First-principles data

According to DFT-PBE, Sr$_{3}$Ni$_{6}$P$_{2}$Sb$_{4}$ (Immm, orthorhombic) has a maximum local spin moment of 0.000 μB. At the DFT-HSE06 level, HfTi2VO8 (P2) (+1.6% biaxial strain in the (010) plane, other dimensions held) shows a maximum local spin moment of 0.784 μB. According to TPSS, In$_{3}$GaSbAs$_{3}$ (Pmm2, orthorhombic) ((001) in-plane biaxial strain of +2%) has a theoretical VBM–CBM gap of 0.00 eV. According to r²SCAN+D3(BJ), ZrI$_{4}$ (P2/c, monoclinic) (remark: doubtful) has a CBM effective mass of 1.77 mₑ. According to DFT-PBE, Ag$_{2}$AuSn (Pmm2, orthorhombic) (same cell size and shape as Ag$_{2}$CuSn) has an average nearest-neighbor distance ⟨d$_{NN}$⟩ of 2.900 angstrom and an average Au-site bond length (12 nearest neighbors) of 2.936 angstrom. According to DFT (LDA), Zr$_{2}$Se$_{3}$S (Cm, monoclinic) ((100) in-plane biaxial strain of -0.5%) has a volume of 22.7 Å³/atom. At the SevenNet-l3i5 (machine-learned potential) level, Mg$_{3}$ZnO$_{4}$ (Pm$\bar{3}$m, cubic) shows a relative total energy (R$\bar{3}$m phase taken as zero) of -3.95 meV per atom. According to DFT-PBEsol, ZnV$_{2}$O$_{6}$ (C2, monoclinic) (at a pressure of 5 GPa) has a unit cell dimension a of 9.128 angstrom, a b lattice parameter of 3.476 angstrom, a cell length c of 6.420 angstrom, a crystallographic density D$_{x}$ of 4.680 g/cm3, an average nearest-neighbor distance ⟨d$_{NN}$⟩ of 1.738 angstrom and a shortest Zn nearest-neighbour distance of 1.935 angstrom. When ZnV2O6 (C2) at ambient pressure is measured, the density is 4350 kg/m³.